Formula & Space group & System & Method & Remark & Result \\
\hline
C & Fd-3m & vacancy of C, net spin 0 μB at charge 0 and 1 μB at charge -1, in a metastable form at charge -1 & HISS & the spin is unsure; may be a broken-symmetry spin state & ΔQ in the one-dimensional configuration coordinate diagram (0/-1) 0.40 amu^½ Å; largest atomic displacement between the 0 and -1 charge states 0.05 angstrom \\
low-density a-InGaZnO₄ (ρ = 4.75 g/cm³) & - & O atom (bonded to 1 In and 3 Zn; 3.64 Å from the defect) at interstitial H (charge -1; as a hydroxyl; nearest metals Ga at 2.4 Å, Zn at 2.6 Å, In at 2.8 Å, Zn at 3.3 Å and Zn at 3.4 Å) & LAK on r2SCAN geometries & such values missed their lab check; a learned potential made the glass; metals trap two of the electrons, and in HSE06 such forms are almost never as stable as charge +1; includes a lasting rearrangement of the glass; the sign means little, as η is near 1 & nuclear quadrupole coupling constant C_Q of ¹⁷O -2.51 MHz \\
LaIrP (lanthanum iridium phosphide) & #109 & structure optimized with r2SCAN & LAK & - & ballistic conductance per unit area across the (001) plane 0.298 ×10¹⁵ S/m²; ballistic conductance per unit area across the (100) plane 0.363 ×10¹⁵ S/m²; ballistic conductance per unit area across the (110) plane 0.422 ×10¹⁵ S/m²; ballistic conductance per unit area across the (101) plane 0.377 ×10¹⁵ S/m²; ballistic conductance per unit area across the (111) plane 0.426 ×10¹⁵ S/m² \\
amorphous multicomponent oxide with In, Ga and Zn cations in a mole ratio of 3:1:1 & - & O atom (bonded to 4 In at 2.14 to 2.30 Å), sample 2, generated by quenching, no defect introduced & r²SCAN & such values missed their lab check; a learned potential made the glass & nuclear quadrupole coupling constant C_Q of ¹⁷O -1.43 MHz; η_Q 0.63 \\
wurtzite ZnO & P63mc & Ir on Zn's site, charge +3, atom: O with 1 Ir at 1.88 Å and 3 Zn at 2.11 to 2.18 Å, 1.9 Å from the defect & HSE06 ΔSCF on r2SCAN geometries & such values missed their lab check & change in oxygen 1s binding energy from its perfect-crystal value 2.82 eV \\
hexagonal lanthanum oxide & #164 & C_La, charge +3, spin 1, about C1 symmetry, nucleus: O with 5 La at 2.70 to 2.79 Å and 2 O at 2.94 to 2.99 Å, with the most spin & HSE06 & a lower, rearranged state exists; not fully relaxed & ¹⁷O isotropic hyperfine coupling constant -19.3 MHz; uniaxial hyperfine constant b of the oxygen-17 nucleus (A∥ = a + 2b) -64.0 MHz; C_Q(¹⁷O) -16.2 MHz; quadrupolar asymmetry parameter η_Q 0.02; N↑ − N↓ in the atom's Voronoi cell 0.913 electrons; s contribution to the site's PAW-sphere spin magnetisation 0.012 electrons \\
symmetric Σ25 (534) [112̄] tilt grain boundary of FCC Rh & - & - & PBEsol & the same calculation in r2SCAN missed its lab check & grain boundary energy per unit area 1.465 J/m² \\
amorphous multicomponent oxide with In, Ga and Zn cations in a mole ratio of 2:3:1 & - & metal with a share of the trapped electrons at an O vacancy holding one H (charge -1; with two electrons trapped on metals) & HSE06 on r2SCAN geometries & such values missed their lab check; a learned potential made the glass; most sites may ionize in a larger cell; most sites are probably less stable than at charge +1 & gallium-71 quadrupolar coupling magnitude C_Q averaged across 5 sites where the atom is gallium 23.5 MHz; minimum magnitude of C_Q(⁷¹Ga) over 5 such Ga sites 17.1 MHz; ⁷¹Ga nuclear quadrupole coupling constant C_Q (largest absolute value, 5 sites with Ga in that position) 29.4 MHz; 1σ spread in the absolute ⁷¹Ga quadrupole coupling constant C_Q across 5 sites where the atom is Ga 5.3 MHz \\